DFT results

## clean, unfunctionalized surface of amorphous HfO₂, tetrakis(dimethylamido)hafnium adsorbed on a full inhibitor layer of butanethiol (bound by BuSH → C4H9S* + H*; 0.8 per nm²), cell footprint 1.19 nm²
ωB97M-V//r2SCAN+rVV10 results
remark: not checked against measurements; one patch of a glass that a learned potential made
non-dissociative adsorption energy (negative if bound): -3.61 eV

## OH-terminated amorphous SiO₂ (4.1 OH nm⁻²), RuO4 adsorbed on a full inhibitor layer of (dimethylamino)dimethyl(octyl)silane (bound by SiMe2(nOct)(NMe2) + H* → SiC10H23* + C2H7N; 2.8 per nm²), cell footprint 1.45 nm²
HSE06-D3(BJ)//r2SCAN+rVV10 results
remark: not checked against measurements; one patch of a glass that a learned potential made; the slab has a lower form
non-dissociative adsorption energy (negative if bound): -0.63 eV

## bare Ru(0001), tris(acetylacetonato)rhodium adsorbed, 1.57 nm² cell
r2SCAN+rVV10 results
remark: crowded by its periodic images; the adsorbed molecule has a nearly broken bond
non-dissociative adsorption energy (negative if bound): -4.52 eV

## clean TiN(100), MoO2Cl2 adsorbed on a full inhibitor layer of p-toluidine (bound by toluidine → C7H8N* + ½ H2; 5.6 per nm²), cell footprint 1.78 nm²
optB88-vdW//r2SCAN+rVV10 results
remark: not checked against measurements
non-dissociative adsorption energy (negative if bound): -0.59 eV